rock salt ZrN(001) surface [Fm-3m, cubic], 18.2 Å thick film | DFT-PBEsol | E_vac − E_F 2.34 eV; vs expt.: ZrN (Fm-3m): work function 3.9 eV